Within PBEsol+DMFT, K2MnCl4Br2 [I4/mmm] (+2.4% biaxial strain in the (001) plane) is found to have a largest lasting magnetic moment of any d shell in the paramagnetic regime of 3.299 Bohr magnetons and a largest instantaneous d-electron local moment of 3.506 Bohr magnetons.
Within PBEsol+DMFT, MoTeS4 [P2/m, monoclinic] is found to have a largest lasting magnetic moment of any d shell in the paramagnetic regime of 1.726 Bohr magnetons and a largest instantaneous d-electron local moment of 2.341 Bohr magnetons.